Calculated properties

transition-state theory on optB88-vdW//r²SCAN+rVV10 run on clean Ru(0001), reaction HfCl4 → HfCl3* + Cl* at a full inhibitor layer of 1-hexyne (bound by BuCCH → C6H9* + ½ H2; 6.3 per nm²), surface cell area 1.57 nm², p = 10 Pa (remark: not checked against measurements; from a constrained structure, not a true saddle; the final products' energy is unknown; the inhibitors move aside, over an unknown barrier; with estimated vibrations) finished: log10 of the net rate per site in s⁻¹, ignoring competing reactions (150 °C) = -73.5, log10 of the net rate per site in s⁻¹, ignoring competing reactions (250 °C) = -59.6, log10 of the net rate per site in s⁻¹, ignoring competing reactions (350 °C) = -50.1
PBE0-D3(BJ) on r²SCAN+rVV10 geometries run on vitreous SiO₂, reaction Si-O + HF → Si-F + H-O of one molecule with one Si-O bond, one typical bond, r = 1.63 Å, θ(Si–O–Si) = 126°, nearest neighbors of attacked Si: 4 O, of leaving O: 2 Si (remark: a learned potential made the glass) finished: calculated gap of the cell at Γ (before the molecule comes) = 8.25 eV, calculated gap of the cell at Γ (with the molecule beside it, before it reacts) = 8.22 eV, calculated gap of the cell at Γ (in the product) = 8.14 eV